Calculated properties

Ca₃SiO(121) surface in Imma, orthorhombic, 2 Ca termination above Ca, from the bulk band edges
functional: r2SCAN meta-GGA
remark: The ionisation energy lies outside the usual range, so it may be wrong
electron affinity: 1.32 eV

MgCd2Se2S in Cmc21, (110) surface, ending in MgCdSeS over CdSe, from the bulk band edges
functional: r2SCAN+rVV10
ionization energy: 6.21 eV